First-principles data

With r2SCAN+rVV10, we obtain for the etch step (*O)2SiCl2 + HF(g) → (*O)SiCl2F + *OH (HF breaking the Si-O back bond) on α-quartz SiO$_2$(0001) surface with 9.7 geminal OH groups per nm² (simulation box with 1.44 nm² in-plane area) a zero-point correction to the activation barrier (from the adsorbed state) of -0.05 eV, a zero-point correction to the transition-state energy (relative to the separated reactants) of 0.03 eV, a zero-point correction to the adsorption energy before reaction of 0.08 eV and a zero-point correction to the reaction energy (from the separated reactants to the product) of 0.10 eV. With r2SCAN+rVV10, we obtain for the reaction SiH2I2(g) → SiH2I* + I* (dissociative adsorption) at the two atoms of one dimer (bare Si and bare Si) on Si(001)-(2×1):Cl surface, apart from the reacting sites (slab model with a 2.36 nm² lateral cell) a zero-point correction to the activation barrier (from the adsorbed state) of -0.01 eV, a zero-point correction to the transition-state energy (relative to the separated reactants) of 0.00 eV, a zero-point correction to the adsorption energy before reaction of 0.01 eV and a zero-point correction to the reaction energy (from the separated reactants to the product) of 0.04 eV. Calculations on the etch step (*Ge)2(*GeH)SiF + HF(g) + H2O(g) → (*Ge)2SiF2 + *GeH2 + H2O(g) (HF breaking the Si-Ge dimer bond, with H2O as the proton's relay) on Si$_{0.5}$Ge$_{0.5}$(100)-(2×1) surface, each dimer atom capped by one H (bonded neighbors of one Si in the initial state: F (1.61 Å), Ge (2.38 Å), Ge (2.39 Å), Ge (2.45 Å), lateral cell area 1.22 nm²) with r2SCAN+rVV10 (remark: one random arrangement of the alloy; the saddle covers only a later part of the step) yield a zero-point correction to the activation barrier (from the adsorbed state) of -0.04 eV and a zero-point correction to the transition-state energy (relative to the separated reactants) of 0.13 eV.